Computed values

At the ωB97M-V//r2SCAN+rVV10 level, the reaction O-H* + Hf(NMe2)4 → O-Hf(NMe2)3* + HNMe2 (Hf(NMe2)4 = tetrakis(dimethylamido)hafnium) at a full inhibitor layer of FC6H4NH2 (bound by FC6H4NH2 + OH* → C6H5NF* + H2O; 3.3 per nm²) on amorphous HfO2 surface with an OH density of 6.7 nm⁻² (1.19 nm² supercell) (remark: not checked against measurements; a surface atom is drawn up, over an unknown barrier; one patch of a glass that a learned potential made; the inhibitors move aside, over an unknown barrier) shows a reaction energy (from the separated reactants to the adsorbed products) of -0.98 eV and a reaction energy (from the separated reactants to the separated products) of -0.68 eV.